DFT results

Calculations on interstitial Pt in 4H-SiC (space group P63mc) (4H polytype, charge -2) with r²SCAN yield a net Bader charge of one carbon atom located 2.0 Å from the center of the defect, for the lower-valued of 2 kinds of site there of -2.37 e, a Bader charge on a single C atom at 2.0 Å from the defect centre, the higher of 2 distinct values there of -2.29 e, a Si Bader charge (one atom, 2.1 Å from the defect center) of 1.68 e, a mean QTAIM charge q(Si) of 2 atoms 2.3 Å from the centre of the defect of 2.73 e, a C Bader charge (one atom, 2.4 Å from the defect center) of -2.58 e and a Si Bader charge (one atom, 2.5 Å from the defect center) of 2.72 e.